First-principles data

Task: estimate the vdW-DF-cx result for Li9Mg2CoO3 [P-3m1].
Answer: near-Fermi-level density of states (DOS, window half-width ≈ 0.4 eV) 0.520 states/eV per atom, spin polarization near the Fermi level -52.64 % and max. atomic spin moment m_s 1.502 μ_B